{"compound": "orthorhombic HgAlSbTe", "space_group": "Pmn2_1", "method": "HSE06 with spin-orbit coupling", "coefficient of the k-linear term in the conduction-band-edge spin splitting calculated with HSE06 [eV Å]": 0.18, "overall single-axis fraction of the CBM spin texture (HSE06) [%]": 100, "HSE06 lowest direct band gap minus fundamental band gap, both including spin–orbit coupling [eV]": 0.00, "overall single-axis fraction of the VBM spin texture (HSE06) [%]": 99, "valence-band-edge valley splitting calculated with HSE06 [meV]": 0.000, "HSE06 Rashba fraction of the CBM spin texture [%]": 44}
{"compound": "trigonal Bi2PTe3IBr2", "space_group": "P31m", "method": "HSE06 with spin-orbit coupling", "coefficient of the k-linear term in the conduction-band-edge spin splitting calculated with HSE06 [eV Å]": 2.10, "overall single-axis fraction of the CBM spin texture (HSE06) [%]": 50, "HSE06 lowest direct band gap minus fundamental band gap, both including spin–orbit coupling [eV]": 0.02, "overall single-axis fraction of the VBM spin texture (HSE06) [%]": 50, "valence-band-edge valley splitting calculated with HSE06 [meV]": 0.000, "HSE06 Rashba fraction of the CBM spin texture [%]": 100}